Computed values

## Li2MgGeTe4 (space group I-4)
HSE12 results
calculated E_g^dir: 2.467 eV
m_h* (harmonic average over directions): 0.444 m₀

## C6H6O7 (space group P2_12_12_1), at 1.5 GPa
r²SCAN+rVV10 results
calculated E_g^dir: 4.852 eV

## C10H5ClO3 (space group P-1)
HSE06+D3(BJ) results
calculated E_g^dir: 3.953 eV

## Hf2Zr2SSe7 (space group P3m1)
hybrid DFT (HSE06) results
calculated E_g^dir: 1.865 eV

## GaAl3BP5 (space group R3m)
evGW0@r²SCAN results
calculated E_g^dir: 2.071 eV

## NaLaZr2O6 (space group R3), -0.75% uniaxial strain along [1-100]
hybrid DFT (HSE06) results
calculated E_g^dir: 5.654 eV
strain energy: 0.541 meV per atom
axial stress under uniaxial loading (tensile positive): -1.573 GPa

## Cu3NO3Se (space group R3c)
hybrid DFT (HSE06) results
calculated E_g^dir: 1.841 eV

## Li4ZrS4 (space group I-42m)
PBE0-1/3 results
calculated E_g^dir: 5.622 eV
median of the energy distribution of optical transitions: 8.568 eV

## C18H4Cl4As4S4 (space group P-1)
PBEsol+D3(BJ) results
calculated E_g^dir: 0.871 eV

## C8H6N2O2Te4 (space group P-1), +3% biaxial strain in the (010) plane, other dimensions held
HSE06+D3(BJ) results
calculated E_g^dir: 0.460 eV

## chalcopyrite AgInTe2, +1% biaxial strain in the (100) plane, other dimensions held
TASK results
calculated E_g^dir: 1.026 eV
measured: unstrained AgInTe2 (I-42d): smallest direct gap = 1.12 eV (300 K, absorption)

## Li2O (space group P4_2/mnm)
QSGW results
calculated E_g^dir: 7.634 eV

## Cs3AuGe4 (space group Pmmn), -1.5% uniaxial strain along [010]
HSE06@PBE results
calculated E_g^dir: 1.425 eV

## C16F8I2 (space group P2_1/c), at 2 GPa
HSE06+D3(BJ) results
calculated E_g^dir: 2.769 eV

## AlBiO3 (space group C2/m), +1% biaxial strain in the (001) plane
r²SCAN+D3(BJ) results
calculated E_g^dir: 3.362 eV

## CO2 (space group P4_2/mnm), at 4 GPa
r²SCAN-L results
calculated E_g^dir: 7.484 eV